DFT results

[r2SCAN+rVV10] γ-TaNO, Na-for-Ta substitution (next to 4 N and 2 O), 1 in 16 (remark: doubtful: the cell isn't fully relaxed): energy of substitution = 7.4 eV
[r2SCAN+SOC] Y6AlSb2 (P-62m), (10-10) surface, 21.2 Å film: workfunction = 3.1 eV